First-principles data

monoclinic Ca3La3As2PS3 (space group #8) by DFT (PBEsol) → hole eff. mass (directional harmonic avg.) 0.573 m0
orthorhombic HfNbLiCuSn4 (space group #25) by r²SCAN-L → power reflection coefficient at 589 nm 55.96 %, n(589 nm) 3.575, optical constant k at λ = 589 nm 3.397, n(193 nm) 1.013, optical constant k at λ = 193 nm 2.578
Sc4CdCu2Zn (space group R-3m), -1.5% biaxial strain in the (0001) plane by HSE06 hybrid DFT → density of states within about 0.2 eV of the Fermi energy 0.566 states/eV per atom, E(ε) − E(0) 4.875 meV per atom, mean biaxial stress (tension positive) -2.880 GPa
orthorhombic Zr5Sb (zirconium antimonide) (space group #65) by r2SCAN meta-GGA → crystallographic density Dx 7.055 g/cc, avg. NN distance rNN 3.084 Å, unit cell dimension a 4.391 Å, b 14.30 Å, cell parameter along the c axis 4.331 Å, ⟨dNN⟩ (Zr site, 12-fold coordination) 3.180 Å
Cd5Hg2S6Se (space group R3m) by PET-OMat-S+D3(BJ) (machine-learned potential) → single-crystal elastic constant C44 14.09 GPa, νH 0.370, polycrystalline longitudinal sound velocity 3.717 km/s, isotropic aggregate VS 1.690 km/s, Debye characteristic temperature from elastic data 191.8 K
monoclinic Y4Ag4Se3STe4 (space group #6), +5.4% shear deformation between [001] and [010] by r²SCAN+D3(BJ)-ATM → electron effective mass m* 0.56 m0
Hf4Se2TeS5 (space group Cm) by rVV10 (remark: without LO-TO splitting) → highest phonon wavenumber at q = 0 (without LO–TO splitting) 305 1/cm
hexagonal Sr-Pd-Tl compound SrPdTl (space group #189) by HSE06 hybrid DFT (remark: without LO-TO splitting) → highest phonon wavenumber at q = 0 (without LO–TO splitting) 130 1/cm